First-principles data

PBEsol gives orthorhombic Si3C (Imm2, #44) (-4.5% biaxial strain parallel to (001)) (remark: without LO-TO splitting) a top zone-centre optical mode of 745 1/cm.
PBEsol predicts that rhombohedral SnHfO3 (R3c, #161) (keeping the ZnHfO3 lattice) has a highest zone-center phonon frequency of the computed cell of 973.5 1/cm.
MACE-MPA-0 (machine-learned potential) predicts that ZrTa2Ge2Si4 (C222) (remark: without LO-TO splitting) has a top zone-centre optical mode of 349 1/cm.
r²SCAN+D3(BJ) gives triclinic PtS2Cl6 (P-1, #2) (4 GPa) a computed Eg (direct) of 1.971 eV.
PBEsol gives tetragonal CaZn4O5 (I4/mmm, #139) a minimum optical phonon frequency ω_min at the Γ point (imaginary modes negative) of 27.73 1/cm.
r2SCAN gives Sr2CoO3 (Immm) a net magnetization of 0.25 μB/atom.
HSE06 gives LiTlTiF6 (P312) a formation energy per atom of -3.16 eV/atom.
PBEsol predicts that tetragonal BaGa4Si3 (P4/mmm, #123) (keeping the BaGa4Al3 lattice) has a basal-plane resistivity due to electron-phonon scattering at 300 K of 22.20 μΩ cm, an e-ph resistivity at 300 K (I ∥ c) of 49.94 μΩ cm, a λ of 0.794 and an electron mean free path λ (300 K) of 5.558 nm.